Computed values

1. antiferrodistortive TiSrO₃, Mg at the Ti position complexed with the O vacancy, charge +1, spin 1/2, on the O site with 4 Sr and 2 Ti at a mean 2.49 Å, about C1 symmetry, nucleus: O with 2 Ti at 1.93 to 2.02 Å and 3 Sr at 2.65 to 2.85 Å, 2.85 Å from the atom with the most spin: PBEsol on HSE06 geometries (remark: this charge is never the stable one; some of the distortion may be the host's own) ¹⁷O A_iso -3.99 MHz, ¹⁷O anisotropic hfi parameter (A∥ − a)/2 -7.93 MHz, electric quadrupole interaction constant eQV_zz/h of O-17 -1.13 MHz, integrated spin magnetization in the atom's Voronoi volume 0.051 electrons
2. amorphous indium gallium zinc oxide with an atomic ratio of In:Ga:Zn = 4:1:1, O atom (neighbours In at 2.03 Å (which has 4 O), Zn at 2.07 Å (5 O), In at 2.08 Å (5 O); 2.81 Å from the defect) at an O vacancy (charge 0; the missing O was bonded to 4 In; nearest metals In at 2.0 Å, In at 2.1 Å, In at 2.5 Å, In at 2.7 Å and Ga at 3.4 Å), 1 eV broadening, energy scale calibrated to ZnO's measured peak: r²SCAN with a full core hole (remark: such values missed their lab check; a learned potential made the glass) oxygen K-edge photoabsorption onset (defined by σ reaching 0.25 Mb) 530.71 eV, center of gravity of the O K-edge absorption from 528 to 548 eV 538.33 eV, photon energy of the 1st of 2 absorption maxima at the oxygen K edge 534.0 eV, O K-edge absorption peak energy (2nd of 2 peaks) 542.2 eV
3. grain boundary diffusion of C along the Σ5 (210)[001] symmetric tilt grain boundary in fcc Au: GGA-PBEsol (remark: the same calculation in r2SCAN missed its lab check) Q ∥ [001] (incl. any defect formation) 0.31 eV, Q ∥ [12̄0] (incl. any defect formation) 0.41 eV, activation energy difference relative to bulk diffusion, along the easiest direction -0.21 eV, activation energy in the easiest direction minus the bulk value, plus the segregation energy -1.05 eV
4. gaseous FeH(CO), name: carbonylhydridoiron: binary-encounter-Bethe (BEB) theory on G0W0 levels//ωB97X-D3(BJ) (remark: not checked against measurements) k_ion (Maxwellian electrons, kBT = 2 eV) 3.5e-16 m³/s, k_ion (Maxwellian electrons, kBT = 3 eV) 2.3e-15 m³/s, k_ion (Maxwellian electrons, kBT = 5 eV) 1.2e-14 m³/s, k_ion (Maxwellian electrons, kBT = 10 eV) 5.5e-14 m³/s
5. t-phase Hf₀.₅Zr₀.₅O₂ (P42/nmc) with 6.25% Ba (cation-site basis) and 3.12% compensating O vacancies (O-site basis), clamped to the polar phase's (001) plane at +2% biaxial strain, in its own lowest orientation, one quasi-random Hf15Zr15Ba2O62 cell: r²SCAN+rVV10 (remark: the tetragonal cell is distorted, and is tetragonal only on average) mean O bond length 2.141 Å
6. clean TiN(100) surface, ordered monolayer of the thiol C12H23F3S (R-SH → RS* + ½ H2, R = 12,12,12-trifluorododecyl), 3.74 molecules per nm², 1 per cell: BEEF-vdW on rev-vdW-DF2 geometries (remark: not checked against measurements) grafting energy per molecule from the vapour onto the ungrafted surface (favourable when negative) -1.37 eV, work function of the bare surface 3.15 eV
7. a-InGaO (In:Ga = 2:1), O atom (bonded to 4 In at 2.10 to 2.31 Å), defect-free, quenched sample 5: LAK on r²SCAN geometries (remark: such values missed their lab check; a learned potential made the glass; the sign means little, as η is near 1) NQCC C_Q for ¹⁷O -2.27 MHz
8. zinc-blende GaAs, Te at the As position complexed with the Ga vacancy, net spin 1 μB at charge -1 and 0 μB at charge -2: HISS + one-dimensional multiphonon theory with HSE06 coupling (remark: the carrier changes its orbital on the way; from an extrapolated curve; other routes probably dominate; such values missed their lab check badly, and real capture can be far faster) σn(T = 300 K) for direct multiphonon capture of an electron at a defect of charge -1 5e-21 cm²
9. α-quartz SiO₂ in P3₂21, Zr at the Si position complexed with Zr at the Si position, net spin 0 μB at charge 0 and 1 μB at charge -1, in a metastable form at charge 0: HSE (remark: the same atoms are lower as another defect; the pair isn't bound at some charges) generalised configuration coordinate offset ΔQ between the 0 and -1 charge states 4.82 amu^½ Å, largest atomic displacement between the 0 and -1 charge states 0.52 Å
10. WSi2 in I4/mmm, C migration by the interstitial mechanism, in the fastest direction, within the (001) plane: r²SCAN+rVV10 + harmonic transition-state theory on rescaled r²SCAN geometries and vibrations (remark: not checked against measurements; most of the impurity would be trapped at vacancies, so a measured diffusivity would be lower) common logarithm of the diffusion constant in m² s⁻¹ at 100 °C -17.7, common logarithm of the diffusion constant in m² s⁻¹ at 400 °C -12.9, common logarithm of the diffusion constant in m² s⁻¹ at 800 °C -10.5, diffusion activation energy Q (from the slope of the Arrhenius plot at 400 °C) 0.81 eV, log₁₀[D₀/(m² s⁻¹)] at 400 °C -6.8
11. monoclinic ZrO₂ in P2₁/c, C at the O position complexed with Ta at the Zr position, charge 0, spin 1/2, on the O site with 4 Zr at a mean 2.21 Å, about C1 symmetry, nucleus: Ta with 6 O at 1.95 to 2.28 Å and 1 C at 2.04 Å, part of the defect, 2.04 Å from the atom with the most spin: PBEsol on HSE06 geometries (remark: transition-metal guests' couplings missed their lab check; this charge is never the stable one; the isotropic part lacks core polarization) ¹⁸¹Ta anisotropic hyperfine parameter b (A∥ = a + 2b) 3.36 MHz
12. reaction Mo(PhEt)2* → Mo(PhEt)* + PhEt* on Mo(111), PhEt: ethylbenzene: harmonic transition-state theory on r²SCAN+rVV10//rev-vdW-DF2 (remark: the same calculation in rev-vdW-DF2 missed its lab check on barriers; an adsorbate's ring lies on the surface, and has nearly left its metal) log10 of the rate constant of the forward reaction in s⁻¹ at 200 °C 10.3, log10 of the rate constant of the forward reaction in s⁻¹ at 300 °C 10.8, log10 of the rate constant of the forward reaction in s⁻¹ at 400 °C 11.1